DFT results

acetic acid adsorbed on bare bixbyite Y2O3(111) (coverage 0.52 per nm², intact) was studied in r2SCAN+rVV10 (remark: at best metastable, as a reacted form is lower in r2SCAN+rVV10), where its shortest O_ads–Y_surf bond distance equals 2.27 Å, its shortest C_ads–O_surf bond distance equals 1.42 Å, its largest-magnitude change in C-O bond length on adsorption (signed) equals 0.247 Å, its largest change in d(C–C) from the free to the adsorbed molecule equals 0.016 Å and its largest-magnitude change in O-H bond length on adsorption (signed) equals -0.007 Å.